Q: What does r²SCAN give for cubic ordered ZnSe0.875S0.125 [F-43m, No. 216]?
A: The computed bandgap energy is 1.91 eV.

Task: estimate the HSE06 result for orthorhombic La2AgCuO2Se2 [Pccm, No. 49].
Answer: computed bandgap energy 2.30 eV

Q: What does HSE06 give for Mg2CdS3 [Cmc21]?
A: The computed bandgap energy is 3.69 eV.

Task: estimate the HSE06 result for rhombohedral ordered Ga0.75Al1.25O3 [R3c, No. 161].
Answer: computed bandgap energy 6.33 eV

Q: What does HSE06 give for monoclinic Ca5N3 [C2/m, No. 12]?
A: The computed bandgap energy is 0.00 eV.

Task: estimate the HSE06 result for monoclinic CaScGaSiO6 [P21/c, No. 14].
Answer: computed bandgap energy 6.33 eV

Q: What does r²SCAN+rVV10 give for monoclinic SnIr2TeS2 [P21, No. 4]?
A: The computed bandgap energy is 0.00 eV.

Q: What does HSE06 give for Hg8Cd7PdO16 [P-1] (no spin)?
A: The computed bandgap energy is 1.35 eV.